Computed values

Q: What does PBEsol give for the band of the umbrella of CH3 bonded to Si (3 modes per cell) at the reacting site after the step SiMe3(NMe2) → SiMe3* + NMe2* on clean (0001) face of α-phase Al₂O₃ (in-plane cell area of 1.4 nm²) (remark: not checked against measurements; the product may have lower forms)?
A: The IR intensity per cell from the dynamic dipole normal to the surface is 18 km/mol.

Q: What does PBEsol give for the band of the bend of OH bonded to Hf and Si (one mode per cell) at the reacting site before the step O-H* + O-HfCl3* → (O)2HfCl2* + HCl (earlier: HfCl4 binds at O-H and loses Cl as HCl) on a-SiO₂ with 4.1 surface OH sites per nm² (in-plane cell area of 1.5 nm²) (remark: not checked against measurements; one small patch, and a learned potential made the glass)?
A: The IR intensity per cell from the dynamic dipole normal to the surface is 89 km/mol.

Q: What does PBEsol give for the band of the antisymmetric Mo-C stretch of C bonded to Mo and O (mixed with the skeletal bend at Hf bonded to seven O; the higher in wavenumber of 2 such; 2 modes per cell) at the reacting site after the step Mo(CO)6 → Mo(CO)5* + CO on hydroxylated (1̄11) face of monoclinic-phase HfO₂ with singly coordinated OH at 2.3 nm⁻² and bridging OH at 2.3 nm⁻² (in-plane cell area of 1.3 nm²) (remark: not checked against measurements; the product may have lower forms)?
A: The IR intensity per cell from the dynamic dipole normal to the surface is 3.3 km/mol.

Q: What does r2SCAN+rVV10 give for the band of the skeletal bend at C bonded to Mo and O (mixed with the skeletal bend at Mo bonded to five C and N; the higher in wavenumber of 2 such; 2 modes per cell) at the reacting site after the step Mo(CO)6 → Mo(CO)5* + CO on (0001) face of beta-Si₃N₄ carrying 6.0 NH₂ sites and 6.0 NH sites per nm² (in-plane cell area of 1.5 nm²) (remark: not checked against measurements; the product may have lower forms)?
A: The IR intensity per cell from the dynamic dipole normal to the surface is 0.0 km/mol.

Task: estimate the rev-vdW-DF2 result for the band of the Si-B stretch of BH2 bonded to Si (mixed with the motion of the slab's own bonds; one mode per cell) at the reacting site after the step BH3(g) → BH2* + H* (at an adatom and the nearest rest atom (bare Si and bare Si)) on clean Si(111)-2×2 with adatoms (in-plane cell area of 1.5 nm²) (remark: not checked against measurements; the product may have lower forms).
Answer: IR intensity per cell from the dynamic dipole normal to the surface 1.4 km/mol

Task: estimate the rev-vdW-DF2 result for the band of the Ge-O stretch of O bonded to Ge and Si (mixed with the Si-O stretch of O bonded to Ge and Si; one mode per cell) at the reacting site after the step O-H* + SiMe3(NMe2) → O-SiMe3* + HNMe2 on Ge(100)-(2×1) surface made up of H–Ge–Ge–OH dimers with all OH groups on one side of the row (in-plane cell area of 1.3 nm²) (remark: not checked against measurements; the product may have lower forms).
Answer: IR intensity per cell from the dynamic dipole normal to the surface 2.2 km/mol

Task: estimate the PBEsol result for the band of the Si-Si stretch of SiH2 bonded to two Si (mixed with the motion of the slab's own bonds; Si-Si stretch of SiH2 bonded to Si; one mode per cell) at the reacting site after the step Si2H6(g) → Si2H5* + H* (at the two atoms of one dimer (bare Si and bare Si)) on clean Si0.75Ge0.25(001)-2×1 (in-plane cell area of 2.4 nm²) (remark: not checked against measurements; the product may have lower forms).
Answer: IR intensity per cell from the dynamic dipole normal to the surface 0.1 km/mol

Q: What does PBEsol give for the band of the Si-H stretch of SiH bonded to two C and Si (one mode per cell) at the reacting site after the step C2H2(g) → C2H2* (at the two atoms of one dimer (bare Si and bare Si)) on otherwise H-covered 3C-SiC(001)-2×1 (in-plane cell area of 1.5 nm²) (remark: not checked against measurements; the product may have lower forms; rough, from few k-points)?
A: The infrared band strength per cell, summed over the two in-plane axes is 120 km/mol.

Q: What does PBEsol give for the band of the N-H stretch of NH bonded to three Ga (one mode per cell) at the reacting site after the step H2O(g) → OH* + H* (at two bonded surface atoms (bare Ga and bare N)) on clean GaN(10-10) (1.3 nm² cell) (remark: not checked against measurements; the product may have lower forms; rough, from few k-points)?
A: The infrared band strength per cell, summed over the two in-plane axes is 0.4 km/mol.

Q: What does PBEsol give for the band of the up-and-down vibration of H bonded to three Ru (one mode per cell) at the reacting site after the step EtSH → SEt* + H* (EtSH dissociates at a bond to H) on Ru(0001) with no preadsorbed species (in-plane cell area of 1.0 nm²) (remark: not checked against measurements; the product may have lower forms)?
A: The IR intensity per cell from the dynamic dipole normal to the surface is 0.4 km/mol.